DFT results

Formula; Case; Functional; Remark; Result
S at the Σ5 (310)[001] symmetric tilt grain boundary in bcc Mo; substituting for Mo 1.2 Å from the boundary plane, one solute atom per 0.78 nm²; r²SCAN; this method missed its lab check; E_seg relative to a substitutional site in bulk Mo (negative if bound) -1.69 eV
the intermediate in the aqueous cleavage of the Ga-N bond of Ga(OH)2(H2O)-NH2 (a cluster model of GaN) by HCl; "3 further explicit waters, etchant at 1 mol/L, its parts already together, a path on which the metal first binds the new group; at this point: with the bond whole and a new group other than water on the metal"; B3LYP-D4/C-PCM; -; "d(Ga–N) for the bond to the leaving group 1.984 Å; new Ga–Cl bond length 2.218 Å; angle of the new bond relative to the bond to the leaving group 109 °"
an antiparallel bilayer of HfS2 in AbC AcB stacking; at -4% biaxial strain, sites lettered from the bottom, anions in capitals; rev-vdW-DF2 with spin-orbit coupling; not checked against measurements; "VBM at Γ relative to the vacuum level above -5.994 eV; layer-resolved VBM weight (layer 1, numbered bottom to top) 85 %; layer-resolved VBM weight (layer 2, numbered bottom to top) 15 %; E_CBM(M) − E_vac (top side) -5.540 eV; proportion of the conduction-band-edge state localised in layer 1 from the bottom 1 %; proportion of the conduction-band-edge state localised in layer 2 from the bottom 99 %"
gaseous dichlorobis(cyclopentadienyl)zirconium (ZrCp2Cl2); Zr atom (bonded to 2 Cl and 10 C), isolated molecule; r²SCAN on r²SCAN+rVV10 geometries; -; "ground-state Bader charge of Zr 2.17 e; final-state Bader charge of Zr, including the core-hole charge 1.99 e"
an isolated pair of neutral Li and Na atoms; lowest electronic state found; scalar-relativistic r²SCAN; -; "energy of the highest occupied orbital at an internuclear distance of 0.05 Å -4.97 eV; energy of the highest occupied orbital at an internuclear distance of 0.07 Å -4.87 eV; energy of the highest occupied orbital at an internuclear distance of 0.1 Å -4.84 eV; energy of the highest occupied orbital at an internuclear distance of 0.125 Å -4.70 eV; energy of the highest occupied orbital at an internuclear distance of 0.15 Å -4.50 eV; energy of the highest occupied orbital at an internuclear distance of 0.2 Å -4.07 eV"
NH₂/NH-terminated amorphous Si₃N₄ (4.3 NH₂/nm², 4.3 NH/nm²); "(ethylcyclopentadienyl)(pyrrolyl)ruthenium adsorbed on a full inhibitor layer of acetic acid (bound by AcOH + NH2* → C2H3O2* + NH3; 4.3 per nm²), less one molecule per cell,, 1.16 nm² cell"; r²SCAN+rVV10; "not checked against measurements; one patch of a glass that a learned potential made; the slab has a lower form"; molecular adsorption energy, E(surface + molecule) − E(surface) − E(molecule) -1.05 eV
product adduct in the gas-phase ligand-exchange reaction of RuCl₄ with AlH₃ to give RuHCl₃ and AlH₂Cl; singlet; ωB97X-D3(BJ); -; "Al–Cl distance (bond formed in the reaction) 2.08 Å; Mayer bond order of the Al–Cl bond formed in the reaction 1.22"
clean W(110); "reaction OctSH → C8H17S* + H* (by S-H scission; OctSH = 1-octanethiol), 1.48 nm² cell"; r²SCAN+rVV10; "this method missed its lab check on barriers; crowded by its periodic images"; "activation energy from the adsorbed state 0.26 eV; apparent barrier (transition state vs. separated reactants) -2.35 eV"